Computed values

Palladium at the magnesium position in Mg₃CdTe₄ in P-43m (chemically ordered alloy) was studied in r2SCAN+rVV10 (remark: this charge state isn't settled), where its net atomic charge of Pd from Bader analysis, defect charge state +1 equals 0.05 e and its net atomic charge of Pd from Bader analysis, defect charge state 0 equals 0.03 e.